{"formula": "monoclinic GaAlO3", "case": "uniaxial strain ε = -3% along [010]", "xc": "DFT-PBEsol", "mean electron effective mass [m_e]": 0.30}
{"formula": "CsPbClBr2", "sg": "P4/mmm, #123", "case": "uniaxial strain ε = -4.5% along [100]", "xc": "DFT-PBE", "mean electron effective mass [m_e]": 0.22}
{"formula": "SrAg4BaO4", "sg": "C2, #5", "xc": "DFT-PBE", "mean electron effective mass [m_e]": 1.00}
{"formula": "HfSn3Se6S2", "case": "sheet, +1.5% biaxial strain in its plane", "xc": "DFT-PBE", "mean electron effective mass [m_e]": 0.33}
{"formula": "CdZn5O6", "sg": "Cm, #8", "case": "(100) biaxial strain, ε = +0.8%", "xc": "DFT-PBE", "mean electron effective mass [m_e]": 0.10}
{"formula": "ZrHfO4", "sg": "P-4m2, #115", "case": "external pressure of 9 GPa", "xc": "DFT (LDA)", "mean electron effective mass [m_e]": 0.78}
{"formula": "Ge5SiN8", "sg": "Pm, #6", "case": "uniaxial strain ε = +0.5% along [010]", "xc": "DFT-PBEsol", "mean electron effective mass [m_e]": 0.29}
{"formula": "PbGe2SiO8", "sg": "P3m1, #156", "xc": "AM05", "mean electron effective mass [m_e]": 0.38}